{"compound": "hafnium zirconium titanium nitride Hf2Zr4TiN7", "space_group": "Cm, No. 8", "system": "Vac_{Zr}⁰ center (site 4 of 4), 42-site supercell, all Δμ = 0 relative to the elemental phases", "method": "PBEsol", "defect formation energy [eV]": 3.2}